Q: What does PBE give for trigonal GaInSc2Se6 (space group P-3m1)?
A: The ΔE_f is -0.90 eV/atom.

Q: What does MACE-MPA-0 (machine-learned potential) give for monoclinic ordered Ta0.5Nb0.5W (space group P2/m)?
A: The ΔE_f is -0.06 eV/atom.

Q: What does PBEsol+D3 give for hexagonal SnCu3 (space group P-6m2) (remark: doubtful: it includes the strain energy of another functional's geometry)?
A: The ΔE_f is 0.29 eV/atom.
Experimentally, SnCu3 (ε) has a formation enthalpy of -30 kJ/mol.

Task: estimate the LDA result for tetragonal Ge2CO2 (space group I-4m2).
Answer: ΔE_f -0.83 eV/atom

Q: What does PET-OMAD-S+D3(BJ) (machine-learned potential) give for trigonal ScSbTe3 (space group P3m1)?
A: The ΔE_f is -0.40 eV/atom.

Task: estimate the r2SCAN+D3(BJ) result for antifluorite magnesium plumbide (remark: doubtful: it includes the strain energy of another functional's geometry).
Answer: ΔE_f -0.19 eV/atom
In the lab, Mg2Pb (Fm-3m) shows a formation enthalpy of -12.6 kcal/mol.

Task: estimate the PBE+U result for orthorhombic CrLi2Na2O4 (space group Cmcm).
Answer: ΔE_f -2.02 eV/atom

Task: estimate the r²SCAN result for KLaZr2Se6 (space group P4/mmm).
Answer: ΔE_f -1.60 eV/atom

Q: What does r²SCAN give for monoclinic SnCSe4 (space group C2/m) (remark: doubtful: it includes the strain energy of another functional's geometry)?
A: The ΔE_f is 0.36 eV/atom.

Q: What does PBEsol give for tetragonal WTeO6 (space group P4/mbm)?
A: The ΔE_f is -1.53 eV/atom.

Q: What does r2SCAN+D3(BJ) give for ScB7P8 (space group Pmm2)?
A: The ΔE_f is 0.04 eV/atom.

Q: What does WC give for In4Al2N4AsP (space group Cm) (remark: doubtful: it includes the strain energy of another functional's geometry)?
A: The ΔE_f is -0.21 eV/atom.

Task: estimate the PBEsol result for TiPtSi2 (space group Pmmm).
Answer: ΔE_f -0.66 eV/atom

Task: estimate the PBE result for K2TaNbO6 (space group P4/mmm) (remark: doubtful: it includes the strain energy of another functional's geometry).
Answer: ΔE_f -2.60 eV/atom

Q: What does LDA give for C-type lanthana (remark: doubtful: it includes the strain energy of another functional's geometry)?
A: The ΔE_f is -3.75 eV/atom.
When La2O3 (P-3m1) is measured, the formation enthalpy is -3.734 eV/atom (298 K).

Task: estimate the r²SCAN result for Ti5SnP6 (space group C2/m).
Answer: ΔE_f -0.94 eV/atom

Q: What does SCAN give for monoclinic Pd3Pt4CoSi8 (space group Pm) (remark: doubtful: it includes the strain energy of another functional's geometry)?
A: The ΔE_f is -0.68 eV/atom.

Q: What does PBE give for orthorhombic ZrSi2O6 (space group C222)?
A: The ΔE_f is -2.89 eV/atom.

Task: estimate the PBE result for monoclinic ordered Hf0.25Zr0.75N (space group C2/m).
Answer: ΔE_f -1.77 eV/atom

Task: estimate the PBEsol result for orthorhombic MoIrO5 (space group Amm2).
Answer: ΔE_f -1.36 eV/atom

Task: estimate the PET-MAD-S 1.6 (machine-learned potential) result for monoclinic NbHf (space group Cm).
Answer: ΔE_f 0.07 eV/atom

Task: estimate the PBEsol result for trigonal ordered Sc0.5In0.5N (space group P-3m1).
Answer: ΔE_f -0.96 eV/atom

Q: What does PBE give for monoclinic MoWTaAsP2 (space group Cm) (remark: doubtful: it includes the strain energy of another functional's geometry)?
A: The ΔE_f is -0.47 eV/atom.

Task: estimate the PBE+D3 result for trigonal SnSi5C6 (space group P3m1) (remark: doubtful: it includes the strain energy of another functional's geometry).
Answer: ΔE_f -0.01 eV/atom